Q: What does rVV10 give for CuSn2ZnO4 (space group P4mm)?
A: The V/N is 15 Å3/atom.

Task: estimate the GGA-PBE result for the barium tungsten rhenium oxide Ba2WReO6 (space group Fm-3m).
Answer: theoretical band gap 0.0 eV

Q: What does revPBE+D3(BJ) give for Al2PSb (space group R-3m)?
A: The lowest Γ-point phonon frequency excluding acoustic modes (imaginary reported as negative) is 124.7 1/cm.

Q: What does GGA-PBEsol give for ordered Hf0.75Zr0.25Mo2 (space group R3m) (+1.6% biaxial strain in the (0001) plane)?
A: The lattice parameter a is 5.392 Å, the length of lattice vector c is 25.57 Å, the density ρ is 10.79 g/cm3, the avg. NN distance rNN is 2.784 Å, the shortest Hf nearest-neighbour distance is 3.072 Å and the d_max from Hf to its first coordination shell is 3.289 Å.

Task: estimate the DFT-LDA result for sulvanite Cu3NbS4 (space group P-43m) (+1% uniaxial strain along [001]).
Answer: harmonic average of the effective mass of holes over crystal directions 0.729 m0, strain energy 0.639 meV atom⁻¹ and uniaxial stress (tension positive) 1.036 GPa

Task: estimate the rVV10 result for ordered Sc0.5Al0.5N (space group P4/mmm).
Answer: theoretical band gap 0.8 eV

Q: What does PBE+U give for Rb3Ni2O4 (space group Cc)?
A: The magnetization M is 0.0 μB per atom.

Task: estimate the GGA-PBE result for GeSi2N4 (space group R3m).
Answer: theoretical Eg (direct) 2.722 eV